Simulation summary

We ran RPBE-D3//r²SCAN+rVV10 on Zr(OEt)4 adsorbed on hydroxylated α-Al2O3(0001), with 15.3 bridging OH per nm² (molecular adsorbate, areal density 0.73 nm⁻²) (remark: not checked against measurements; counts from the monomer, though the vapour can be largely dimers) and found that its adsorption energy, defined as E(adsorbate/surface) − E(surface) − E(free adsorbate) is -1.85 eV. We ran r²SCAN+rVV10 on a regular Si-Si bond near the interface of Si4O5N2 on Si(001) (1.0 Å into the Si from interface 1, total charge 0, reaction: Si-Si + HF → Si-F + H-Si) (remark: one path at one site in one model; not checked against measurements) and found that its relative energy of the initial state (zero: separated neutral site and HF gas molecule) is -0.41 eV, its transition-state energy relative to the isolated neutral site and gas-phase HF is 0.91 eV and its energy of the final state with respect to the neutral site plus free HF is -0.95 eV. We ran HISS on Os on C's site in C [Fd-3m] (net spin 1 μB at charge +1 and 0 μB at charge 0) (remark: such values missed their lab check) and found that its vertical emission energy for radiative capture of an electron by the defect in charge state +1 is 5.20 eV, its optical ionization energy (vertical) for electron detrapping from charge 0 is 5.29 eV, its photon energy of vertical emission on hole capture at charge 0, if radiative is 0.73 eV and its vertical photoionisation energy for hole release from charge state +1 is 0.82 eV. When SiMe3(NMe2) adsorbed on Ge(100)-(2×1), with one OH and one H on each dimer, and every OH on the same side of the row (molecular adsorbate, areal density 0.78 nm⁻²) is calculated with rev-vdW-DF2//r²SCAN+rVV10 (remark: not checked against measurements), the adsorption energy, defined as E(adsorbate/surface) − E(surface) − E(free adsorbate) is -0.82 eV. When HfI4 adsorbed on a full inhibitor layer of butanal (bound by butanal → C4H7O* + ½ H2; 4.0 per nm²), less one molecule per cell, on W (110), bare (A = 1.48 nm², P = 10 Pa) is calculated with transition-state theory on r²SCAN+rVV10 (remark: not checked against measurements; with estimated vibrations), the log10 of the equilibrium site occupancy (fraction of sites) by the intact molecule at 250 °C, neglecting reactions is 0.0. When La substituting for Ti in an orthorhombic Hf0.5Zr0.5O2 capacitor with TiN(111) electrodes and 5.6 additional O atoms per nm² (in the interfacial atomic layer of the electrode at interface 1, 3 N and 3 O nearest neighbours, areal density 6.3×10¹³ cm⁻²) is calculated with HSE06 (remark: one site in one model; run without spin), the Q_Bader(La) is 1.44 e. When gaseous WEtF5 (name: ethylpentafluorotungsten) is calculated with binary-encounter-Bethe (BEB) theory on Hartree-Fock orbitals with an ωB97M-V threshold (remark: not checked against measurements; Hartree-Fock's electronic state may differ from DFT's), the total electron-impact ionization cross section at the peak is 12.7 Å² and the electron kinetic energy at the ionisation cross-section peak (E_peak) is 107 eV. We ran harmonic transition-state theory on RPBE//rev-vdW-DF2 on the reaction Ni(Me-amd)2* + H* → Ni(Me-amd)* + HMe-amd* on Si-terminated NiSi2(111) (HMe-amd: N,N'-dimethylacetamidine, Me-amd: N,N'-dimethylacetamidinate) (remark: the saddle is only one stage's, and another may be higher; DFT didn't follow the whole path) and found that its log10 of the site-normalized forward rate constant in s⁻¹ at unit coverages, 200 °C is -1.5, its log10 of the site-normalized forward rate constant in s⁻¹ at unit coverages, 300 °C is 1.1, its log10 of the site-normalized forward rate constant in s⁻¹ at unit coverages, 400 °C is 2.8 and its log10 of the reverse rate constant in s⁻¹ at 300 °C, per site at unit coverages is -7.9. We ran LAK ΔSCF on r²SCAN geometries on a Zn atom (neighbours O at 1.91, 2.01 and 2.05 Å; H at 1.64 Å; nearest metal Ga at 3.00 Å; 1.64 Å from the defect) at an O vacancy holding one H (charge -1; as H on metal; the missing O was bonded to 1 In, 1 Ga and 1 Zn; nearest metals Zn at 1.5 Å, Ga at 1.6 Å, In at 2.4 Å, Ga at 3.1 Å and Zn at 3.3 Å) in amorphous mixed oxide of indium, gallium and zinc in the atomic proportions 1:3:2 (remark: not checked against measurements; a learned potential made the glass; the structure isn't a minimum in HSE06; metals trap two of the electrons, and in HSE06 such forms are almost never as stable as charge +1; without the cell's charged background, about 0.2 eV higher per unit of positive charge) and found that its core-electron binding energy shift ΔCEBE of Zn 2p from the Zn mean in the defect-free film is -0.33 eV. When the reaction O-H* + Hf(NMe2)4 → O-Hf(NMe2)3* + HNMe2 (Hf(NMe2)4 = tetrakis(dimethylamido)hafnium) at a full inhibitor layer of hexamethyldisilazane (bound by SiMe3(NHSiMe3) + H* → SiC3H9* + SiC3H11N; 2.5 per nm²), less one molecule per cell, on amorphous HfO2 with 6.7 OH per 100 Å² of surface (A = 1.19 nm² per cell) is calculated with ωB97M-V//r²SCAN+rVV10 (remark: not checked against measurements; one patch of a glass that a learned potential made; the separated products may be too high), the energy of the separated products relative to the separated reactants is -1.67 eV. We ran HSE06 on O-site Te in baddeleyite (zirconia) (O site in a shell of 4 Zr, mean radius 2.21 Å, charge states +6 and +5 with net moments of 0 μB and 1 μB respectively) (remark: it has rearranged away from the named sites; one charge is never the lowest (negative U); an unsure charge correction; one vibration describes it poorly; such values missed their lab check) and found that its electron–phonon coupling strength (Huang–Rhys factor) in charge state +6, from the geometry of charge state +5 is 28, its effective mode energy in charge state +6, one-dimensional +6/+5 configuration coordinate is 58 meV, its electron–phonon coupling strength (Huang–Rhys factor) in charge state +5, from the geometry of charge state +6 is 54, its effective mode energy in charge state +5, one-dimensional +6/+5 configuration coordinate is 37 meV and its 0 K emission peak width (FWHM) for capture of a CBM electron by the +6 charge state is 0.43 eV. When the conversion of adsorbed Al(CH3)2 and adsorbed TaCl5 into adsorbed Al(CH3)2Cl and adsorbed TaCl4 on Al-terminated Al3Ta(110) is calculated with harmonic transition-state theory on optB88-vdW//rev-vdW-DF2 (remark: the same calculation in rev-vdW-DF2 missed its lab check on barriers; the program warned about an electronic state), the log10 of the reverse rate constant in s⁻¹ at 300 °C, per site at unit coverages is 0.8. When the 14 O atoms (those within 4 Å of the defect) at an O vacancy holding one H (charge -1; as H on metal; the missing O was bonded to 1 In and 2 Ga; nearest metals Ga at 1.6 Å, In at 1.6 Å, Ga at 2.2 Å, In at 3.1 Å and Ga at 3.6 Å) in amorphous InGaZnO4 cooled from the melt at 3 K/ps is calculated with r2SCAN (remark: not checked against measurements; a learned potential made the glass; metals trap two of the electrons, and in HSE06 such forms are almost never as stable as charge +1; without the cell's charged background, about 0.2 eV higher per unit of positive charge), the average initial-state O 1s core-level binding energy shift relative to the same atoms in the defect-free structure is -0.20 eV. We ran r²SCAN+rVV10 on MoF6 adsorbed on the clean Ti(0001) surface (molecular adsorbate, areal density 0.84 nm⁻²) (remark: the slab's magnetism is unchecked; the slab's magnetism is probably much exaggerated; at best metastable, as a reacted form is lower in r2SCAN+rVV10; a bond of the surface opens) and found that its shortest bond from adsorbate F to surface Ti is 1.97 angstrom and its largest change in Mo-F bond length on adsorption is 0.326 angstrom. When ZrO2:Be (Pca2₁, 3.12% cation-site substitution, 1.56% of O sites vacant for charge balance) ((111)-oriented film at 0% biaxial strain, single Zr31BeO63 special quasirandom structure) is calculated with r2SCAN (remark: not checked against measurements), the unit-cell edge length a is 5.291 angstrom, the unit-cell edge b is 5.086 angstrom and the cell length c is 5.079 angstrom. When Sb in place of one Rh atom in the top plane of the stepped Rh(211) surface is calculated with rev-vdW-DF2 (remark: this method missed its lab check on pure metals), the substitution energy of Sb for Rh (Sb referenced to gas-phase SbH3 minus 3/2 H2, Rh to solid Rh) is -4.15 eV and the energy of the impurity at this site relative to the same kind of site 4.5 Å deep (negative means more stable here) is -2.56 eV. We ran HISS on Si-site Cr in zincblende Si0.5Ge0.5 [F-43m, no. 216] (chemically ordered alloy, total spin moment of 2 μ_B in the 0 charge state and 3 μ_B in the -1 charge state) (remark: may be a broken-symmetry spin state; this method missed its lab check) and found that its (0/-) charge transition level above the VBM is 0.76 eV and its (0/-) charge transition level below the CBM is 0.59 eV. When breakdown of CH3CH already adsorbed on nickel (111) into CH3* and CH* is calculated with harmonic transition-state theory on RPBE//rev-vdW-DF2, the log10 of the rate constant of the forward reaction in s⁻¹ at 200 °C is 2.2, the log10 of the rate constant of the forward reaction in s⁻¹ at 300 °C is 4.1, the log10 of the rate constant of the forward reaction in s⁻¹ at 400 °C is 5.4 and the log10 of the reverse rate constant in s⁻¹ at 300 °C, per site at unit coverages is 4.9. When the dissociation of gaseous B2(OH)4 into two B(OH)2 fragments (parent molecule: tetrahydroxydiboron) is calculated with r²SCAN-D4//ωB97X-D3(BJ) (remark: not checked against measurements), the dissociation energy at 0 K is 4.02 eV. We ran transition-state theory on r²SCAN-D4//PBE0-D3(BJ) on the gas-phase reaction Ge(hmds)2 + H2O → Ge(hmds)(OH) + SiMe3(NHSiMe3) (hmds: bis(trimethylsilyl)amido) (remark: not checked against measurements; the barrier from the reactants' complex may be much higher) and found that its log10(k′/s⁻¹), with k′ the pseudo-first-order rate constant at 100 Pa co-reactant and 200 °C is 1.6, its log10(k′/s⁻¹), with k′ the pseudo-first-order rate constant at 100 Pa co-reactant and 300 °C is 1.6 and its log10(k′/s⁻¹), with k′ the pseudo-first-order rate constant at 100 Pa co-reactant and 400 °C is 1.7. We ran r²SCAN+rVV10//rev-vdW-DF2 on the reaction Ru(cymene)(chd)* → Ru(cyclo[C(CH(CH3)2)CHCHC(CH2)CHCH])(chd)* + H* on Ru(0001) precovered with 3.8 NH per nm² (1.59 nm² cell, chd: 1,3-cyclohexadiene, cymene: p-cymene) (remark: the same calculation in rev-vdW-DF2 missed its lab check on clean surfaces' barriers; it binds differently on the clean surface) and found that its change in transition-state energy from the clean surface, with both energies relative to the gas is 0.84 eV. When the gas-phase reaction Sc(NMe2)3 + NH3 → Sc(NH2)(NMe2)2 + HNMe2 is calculated with transition-state theory on PBE0-D3(BJ) (remark: not checked against measurements; the saddle lies below the separated products; the reactants first form a complex; the barrier from the reactants' complex may be much higher; at the collision or kT/h limit), the log10(k′/s⁻¹), with k′ the pseudo-first-order rate constant at 100 Pa co-reactant and 400 °C is 6.9. We ran PBEsol on Hf0.5Zr0.5O2:Ca (Pca2₁, 3.12% cation-site substitution, 1.56% of O sites vacant for charge balance) ((111)-oriented film at +1% biaxial strain, single Zr16Hf15CaO63 special quasirandom structure) (remark: not checked against measurements) and found that its computed bandgap (counting any defect levels) is 3.55 eV. We ran r²SCAN-D4//ωB97X-D3(BJ) on the gas-phase dissociation AlO2 → AlO + O (remark: not checked against measurements) and found that its dissociation energy at 0 K is 4.03 eV.